First-principles data

bare Pd(111), surface Pd atom (bonded to 9 Pd, and to C of the adsorbate; 0.1 Å above the adsorbate-free surface's top heavy atom) beside intact adsorbed acetylacetone (enol), coverage 0.95 per nm² by PBEsol ΔSCF on r2SCAN+rVV10 geometries (remark: its lab check passed, but had no case like this) → Pd 3d5/2 binding energy (referenced to the Fermi level, calibrated to one measured line) 335.39 eV, EB(Pd 3d5/2) − EB(substrate Pd 3d5/2) 0.31 eV